DFT results

TiZrI₄, 2D slab; HISS; EA: 3.72 eV
Rh₃TiZr₂(001) slab in Immm, 14.6 Å film; r²SCAN+SOC; average DOS within approximately ±0.2 eV of the Fermi level: 0.504 states/eV per atom
Al₄NiRh₅(110) slab in P4/mmm, 8.4 Å film; HSE06 hybrid DFT; average DOS within approximately ±0.2 eV of the Fermi level: 0.279 states/eV per atom; spin polarization near the Fermi level: 2.40 %; maximum spin magnetic moment on a single atom: 1.425 μB
Zn₃Cu₂Nb(110) slab in P4/mmm, 6.0 Å film; r2SCAN meta-GGA; electron work function: 4.50 eV
Pd₅Zr₃ in P4/mmm, neutral palladium vacancy defect (Vac_Pd) (site 1 of 3), 32-atom cell, Zr-rich; DFT (PBEsol); energy of formation: 1.35 eV
CuAg₂Mg in I4̄m2, neutral silver antisite on the magnesium site (Ag_Mg), 36-atom cell; r2SCAN meta-GGA; average DOS within approximately ±0.4 eV of the Fermi level: 0.277 states/eV per atom
Al₆CuLa₂Si₄ in R3̄m; optB88-vdW; average DOS within approximately ±0.4 eV of the Fermi level: 0.297 states/eV per atom
Cd2MgHg3Zn2S8 in C2; PET-OMAD-S (machine-learned potential); G_Hill: 19.91 GPa; modulus of elasticity (Hill average): 54.01 GPa; max. Γ phonon freq. (computed cell): 345.8 1/cm; alloy formation enthalpy from the C2 parent compounds CdHg₂ZnS₄ and CdMg₂ZnS₄: -0.090 meV/atom; ν (Hill average): 0.356; speed of sound (longitudinal, polycrystalline): 4.003 km/s
Sn₃Y₅(101) slab in I4/mcm, 10.8 Å film; r2SCAN meta-GGA; electron work function: 3.36 eV
CuAlTe2 in I-42d, In substituting for Al, 1 in 8; PBE0; calculated largest spacing between adjacent energy levels near the Fermi level: 2.502 eV; calculated E_gap (HOMO-LUMO): 2.502 eV [experiment: undoped CuAlTe2 (I-42d): band gap 2.06 eV (approximate)]
ZrS₂Br₂, neutral sulfur vacancy defect (Vac_S) (site 1 of 2) in a sheet, 30-atom cell; DFT (PBEsol) (remark: doubtful); EA: 4.68 eV
Cu₄ScP₂ in R3̄m; r2SCAN meta-GGA; mean atomic volume: 13.4 A^3/atom